First-principles data

Calculations on a Ga atom (bonded to 4 O; 2.55 Å from the defect) at interstitial H (charge -1; as H on metal; nearest metals Ga at 1.6 Å, Ga at 1.8 Å, Ga at 2.6 Å, Zn at 2.7 Å and Zn at 3.4 Å) in amorphous InGaZnO4 of low density (5.24 g/cm³) with DFT (r2SCAN) (remark: not checked against measurements; a learned potential made the glass; usually not the lowest form at this charge; without the cell's charged background, about 0.2 eV higher per unit of positive charge; with the core hole its sign may differ) yield an initial-state Ga 1s binding energy relative to the average for gallium in the defect-free film of -0.17 eV and an initial-state gallium 1s core-electron binding energy minus that of the same atom without the defect of -0.01 eV.
With DFT (PBEsol), we obtain for nonpolar layered hexagonal AlN in which the layers are held flat and lanthanum substitutes for 8.33% of the cations by filling neighboring basal layers in sequence (stress-free, Al44La4N48 cell) (remark: not checked against measurements) a relative energy with respect to the wurtzite phase of 257.7 meV per formula unit.
With r²SCAN ΔSCF on HSE06 geometries, we obtain for an O atom (bonded to 3 Al at 1.74 to 1.93 Å; 2.8 Å from the defect's centre; 3.5 Å into the amorphous Al2O3 from the interface) at an O vacancy (charge 0; 5.4 Å into the amorphous Al2O3 from the interface) in a stack of amorphous Al2O3 on (-201) β-Ga2O3 (remark: atoms' shifts narrowly missed their lab check; one small model of the interface; the glass has partly ordered; includes this model's interface dipole) a core-level O 1s binding-energy shift (relative to the mean line inside the β-Ga2O3 without the defect) of -0.28 eV.
Calculations on the etch step (*Si)(*SiH)2SiH + HF(g) + NH3(g) → (*Si)(*SiH)2SiF + H2(g) + NH3(g) (HF replacing H, with NH3 as the proton's relay) on Si(110):H (1 H per top Si) (1.25 nm² cell) with HSE06-D3(BJ)//r²SCAN+rVV10 (remark: its k-points omit Γ, so the gap may be too wide) yield a vacuum-referenced energy of the slab's lowest unoccupied state after reaction and desorption of any volatile product of -3.18 eV.
Calculations on gaseous Mo(CO)4(N2) (name: tetracarbonyl(dinitrogen)molybdenum) with ωB97M-V without VV10//ωB97X-D3(BJ) yield a dipole moment μ of 3.74 D.
With r²SCAN on r²SCAN+rVV10 geometries, we obtain for a Cl atom (bonded to Sn; 4.5 Å above the adsorbate-free surface's top heavy atom) of intact adsorbed SnCl4 on SiO2(101) (α-cristobalite, single SiOH: 4.9 nm⁻²) (coverage 0.61 per nm²) an atoms-in-molecules (AIM) charge on Cl in the ground state of -0.54 e, a Bader charge on Cl in the core-hole state, including the charge of the hole of 0.13 e and an adsorbate's uptake of Bader electrons in response to core ionisation (overstates the charge transfer) of 0.06.
With PBE0-D3(BJ)/SMD//B3LYP-D4 with 12 explicit outer waters, we obtain for the formation of [FeF5(H2O)]²⁻ from [FeF4(H2O)2]⁻ and F⁻ with loss of H2O in aqueous solution (remark: the same calculation in ωB97M-V/SMD missed its lab check; the method's mean absolute error on like measurements is 2.2 log units) a log10 of the association constant at 25 °C of -1.4.
Calculations on a single F atom adsorbed on W(110) with transition-state theory on RPBE with r²SCAN+rVV10's prefactor (remark: the same calculation in r2SCAN+rVV10 missed its lab check on barriers; only a scale, as the barrier is under 3 kT) yield a per-path rate constant for hopping in the lowest-barrier direction at 400 °C of 1.6e+11 s⁻¹.
Calculations on the reaction Si-N + NH3 → Si-NH2 + H-N of one molecule with one Si-N bond in non-crystalline SiCN hydrogenated to 21 at.% H (cell formula Si46N32C26H28) (at one 1.79 Å bond picked for a low transition state and for a low product, with the attacked Si bonded to 1 H and 3 N, and the leaving N to 3 Si at angles of 89° and 120° to the bond, before the molecule comes) with r²SCAN+rVV10 (remark: the glass is a bond-switching model) yield an attacked-Si Bader charge of 2.97 e and a Bader charge of the leaving nitrogen of -2.31 e.
Calculations on the aqueous cleavage of the Si-Si bond of SiH2F-SiH3 (a cluster model of silicon) by F⁻ (3 further explicit waters, etchant at 1 mol/L, associative path) with ωB97M-V/SMD//B3LYP-D4 (remark: this method missed its lab check; no saddle was found, so a constrained structure stands in for it) yield an electronic energy of transition state 1 (silicon–fluorine bond formation) referenced to the infinitely separated reactants of -23.6 kJ/mol and a ΔE_el(TS3, Si–O formation) vs. separated reactants of 5.1 kJ/mol.
Calculations on W solute at the (20-21)[1-210] symmetrical tilt grain boundary in hcp Ru (one solute atom per 0.72 nm²) with DFT (r2SCAN) (remark: not checked against measurements; the host has moments that may be an artifact) yield a solute segregation energy at the as-cleaved fracture surface, no redistribution to more stable sites, relative to a substitutional site in bulk Ru (negative means attraction to the surface) of 0.12 eV.
Calculations on an O atom (bonded to 2 In and 1 Zn; 3.30 Å from the defect) at interstitial H (charge -1; as H on metal; nearest metals Zn at 1.7 Å, In at 1.9 Å, Zn at 2.5 Å, Zn at 3.2 Å and In at 3.3 Å) in amorphous In-Zn mixed oxide with a molar In-to-Zn ratio of 1:1 with LAK on r²SCAN geometries (remark: such values missed their lab check; a learned potential made the glass; usually not the lowest form at this charge) yield a C_Q(¹⁷O) of 5.10 MHz.
With TASK on r²SCAN geometries, we obtain for Mo-doped ZnO (P63mc, 2.08% of Zn sites substituted, 8.8×10²⁰ cm⁻³) (periodic array of neutral dopants, at the undoped r2SCAN lattice, no spin-orbit coupling) (remark: not checked against measurements) an E_F relative to the CB edge (undoped host, rigid bands, equal number of added electrons) of 1.400 eV and a Fermi-level density of states N(E_F) for the same number of electrons in rigid host bands of 2.5e+21 per eV per cm³.
With scalar-relativistic r²SCAN, we obtain for an isolated C⁰–S⁰ atom pair (lowest electronic state found, classical scattering by the repulsive part of the potential, by centre-of-mass energy) (remark: not checked against measurements; the basis may hold a barely bound electron too tightly) a momentum-transfer cross section at 3000 eV of 0.153 Å².
With ωB97M-V/SMD//B3LYP-D4, we obtain for the second transition state in the aqueous cleavage of the Ge-H bond of GeF3-H by HF2⁻ (3 further explicit waters, etchant at 1 mol/L, associative path; at this point: Ge-F forms and H transfer) a Wiberg bond index (WBI) for the Ge-H bond to the departing group of 0.86, a net atomic charge of the germanium centre from intrinsic atomic orbitals of 1.62 e, an IAO partial charge of the leaving hydrogen atom of -0.13 e and a Wiberg bond index (WBI) for the incipient Ge–F bond of 0.10.
Calculations on the initial uptake of methoxo(methyl)bis(methylcyclopentadienyl)hafnium with no inhibitor on bare Cu(111) versus amorphous SiO2 with 4.1 Si-CH3 per nm² (precursor at 10 Pa) with transition-state theory on optB88-vdW//r²SCAN+rVV10 (no better than guessing on published processes) (remark: r2SCAN+rVV10 missed its lab check on sticking probabilities; first steps on ideal surfaces, not a film's selectivity; one patch of a glass that a learned potential made; the limits are for a further step that takes 1 s or no time; the slab may have a lower form; this approach missed its lab check on selectivity; uptake on Cu(111) may be too high; uptake on methylated SiO2 may be too low) yield a lower limit of log10 of the uptake rate on Cu(111) over that on methylated SiO2 (150 °C) of 12.1, a lower limit of log10 of the uptake rate on Cu(111) over that on methylated SiO2 (250 °C) of 9.9, a lower limit of log10 of the uptake rate on Cu(111) over that on methylated SiO2 (350 °C) of 8.4, a upper limit of log10 of the uptake rate on Cu(111) over that on methylated SiO2 (150 °C) of 20.3, a upper limit of log10 of the uptake rate on Cu(111) over that on methylated SiO2 (250 °C) of 16.5 and a upper limit of log10 of the uptake rate on Cu(111) over that on methylated SiO2 (350 °C) of 14.0.
With PBE0-D3(BJ), we obtain for the gas-phase reaction Zr(OMe)4 + NH3 → Zr(NH2)(OMe)3 + MeOH (remark: not checked against measurements; the saddle lies below the separated products; the barrier from the reactants' complex may be much higher) a one-step activation enthalpy at 298 K relative to the separated reactants of 34.5 kJ/mol and an Eyring activation entropy of one step at 298 K and 1 bar, with separated reactants as reference of -139 J/(mol K).
Calculations on the reaction SiBr* + H* → HBr* + Si* on Si-terminated C49-TiSi2(021) (axes a < c < b) with rev-vdW-DF2 (remark: not checked against measurements) yield an energy change of the surface reaction, each species adsorbed on its own of 1.52 eV.
With RPBE//rev-vdW-DF2, we obtain for CH2CHCHCH* → CHCHCHCH* + H* on the Si-terminated (10-11) surface of hexagonal MoSi2 (remark: not checked against measurements) an energy change of the surface reaction, each species adsorbed on its own of -0.01 eV.
With PBE0-D3(BJ) on r²SCAN+rVV10 geometries, we obtain for the reaction Si-C + HBr → Si-Br + H-C of one molecule with one Si-C bond in amorphous SiBCN (hydrogen content 8 at.%, cell composition Si28B24N54C8H10) (at one 1.93 Å bond picked for a low transition state, with the attacked Si bonded to 3 N and 1 C, and the leaving C to 2 B and 2 Si at angles of 95°, 112° and 129° to the bond) (remark: the glass is a bond-switching model; this glass's gap and easiest reactions may be those of defects) a theoretical gamma-point energy gap of the simulation cell before exposure to the molecule of 4.30 eV, a theoretical E_g(Γ) of the cell in the reactant complex of 4.29 eV, a theoretical supercell bandgap at the Γ point in the transition state of 4.17 eV and a theoretical supercell band gap at Γ in the product state of 4.31 eV.
Calculations on the reaction C5H7O2* + H2O → Hacac + OH* at a full inhibitor layer of acetylacetone (enol) (bound by Hacac + OH* → C5H7O2* + H2O; 2.8 per nm²) on Cu2O(100) with a bridging OH density of 5.6 nm⁻², as a model of the native oxide on Cu (1.43 nm² cell) with r²SCAN+rVV10 (remark: the saddle covers only part of the step; the top comes before the co-reactant splits) yield a ΔZPE‡ relative to the separated reactants of 0.07 eV.
With PBE0-D3(BJ)//ωB97X-D3(BJ), we obtain for the reaction AlH(AsH3)(g) + e⁻ → Al(AsH3)⁺(g) + H(g) + 2e⁻ (remark: not checked against measurements; the neutral has a lower form) a thermochemical onset at 0 K of 8.37 eV.
Calculations on As replacing O (As_O) in sinoite (disilicon dinitride oxide) (with the pure elements as reservoirs) with hybrid DFT (HSE06) (remark: not checked against measurements) yield a defect formation energy of the -1 charge state for E_F at the valence band edge of 10.50 eV.
With scalar-relativistic r²SCAN, we obtain for an isolated pair of neutral Kr and Ru atoms (lowest electronic state found, spin-unrestricted) a N↑ − N↓ at 2.6 Å separation of 4, a N↑ − N↓ at 2.8 Å separation of 4, a N↑ − N↓ at 3 Å separation of 4 and a N↑ − N↓ at 3.25 Å separation of 4.
With r²SCAN-D4//rev-vdW-DF2, we obtain for solid Hf(C9H13)(C5H5)Cl2 (C9H13 has SMILES CCCCc1ccc[cH-]1) (molecular crystal, space group Pna21, 4 formula units per primitive cell, hypothetical packing copied from the Zr analogue) (remark: the same calculation in rev-vdW-DF2 missed its lab check on differences between like compounds) a static-lattice sublimation energy of 111.1 kJ/mol, an enthalpy of sublimation at 298 K, estimated as the static sublimation energy minus 2RT of 106.1 kJ/mol and a dispersion component (D4) of the static energy of sublimation of 63.2 kJ/mol.
With r²SCAN + T-matrix and Boltzmann transport, we obtain for Sr replacing Si (Sr_Si) in 4H-silicon carbide (4H polytype, quasi-cubic (k) Si site, charge -2, no free-carrier scattering, 1e20 defects/cm³, averaged over directions) (remark: this method missed its lab check on dopants that give free carriers; the defect's scattering is probably a little low; may not be converged in the phonon mesh) a lattice thermal conductivity suppression (1 − κ_L/κ_L,0) at 300 K of 67 % and an increase in thermal resistivity at 300 K of 4.7 m K/kW.
Calculations on an isolated Tc⁰–Pb⁰ atom pair (lowest electronic state found, the interaction energy over the bare nuclei's repulsion) with scalar-relativistic r²SCAN (remark: not checked against measurements; r2SCAN's free Tc atom has a configuration that isn't the lowest in CCSD(T); lacks spin-orbit coupling, which matters here) yield a V(r)/[Z₁Z₂e²/(4πε₀r)] at a separation of 1.1 Å of 0.00416, a V(r)/[Z₁Z₂e²/(4πε₀r)] at a separation of 1.2 Å of 0.00300, a V(r)/[Z₁Z₂e²/(4πε₀r)] at a separation of 1.3 Å of 0.00216, a V(r)/[Z₁Z₂e²/(4πε₀r)] at a separation of 1.4 Å of 0.00155, a V(r)/[Z₁Z₂e²/(4πε₀r)] at a separation of 1.5 Å of 0.00111 and a V(r)/[Z₁Z₂e²/(4πε₀r)] at a separation of 1.6 Å of 0.000764.
Calculations on gaseous BMe2(OH2)⁺ (singlet, cation of: aquadimethylboron) with ωB97X-D3(BJ) yield a Hirshfeld charge of the boron atom of 0.31 e, a charge per CH3 ligand (Hirshfeld) of 0.07 e and a Hirshfeld charge on the aqua ligand of 0.55 e.
With DFT (r2SCAN), we obtain for the Ge-O pair (Ge_C–O_C) in diamond (carbon) (in its lowest form at each charge) a (0/1-) CTL above the VBM of 3.01 eV, a linear pressure coefficient of ε(0/-1) − E_VBM of 10 meV/GPa and a pressure derivative of the (0/-1) level depth below the conduction-band minimum of -5 meV/GPa.
Calculations on the gas-phase dissociation Al(allyl)2 → Al(allyl) + allyl with PBE0-D3(BJ)//ωB97X-D3(BJ) (remark: not checked against measurements) yield an energy required to break the bond at T = 0 K of 1.25 eV.
With r²SCAN-D4/SMD//B3LYP-D4, we obtain for aqueous-phase H2O2 oxidation of the Ge-H bond in the GeH(GeH3)2-H cluster model of Ge (3 further explicit waters, etchant at 1 mol/L, one-step oxidation) (remark: this method missed its lab check; the change with temperature is unreliable; B3LYP-D4 and ωB97M-V disagree, so the saddle may be misplaced; ωB97M-V's barriers for Ge and SiGe are far above those from measured etch rates) a log10 k (Eyring, per bond, k in s⁻¹, 80 °C, 1 M etchant) of -1.2.
Calculations on gaseous TeMe(SiH3) (name: methyl(silyl)tellurium) with ωB97X-D3(BJ) yield a Te–C interatomic distance of 2.140 Å, a Te–Si interatomic distance of 2.458 Å and a C–Te–Si angle of 93 degrees.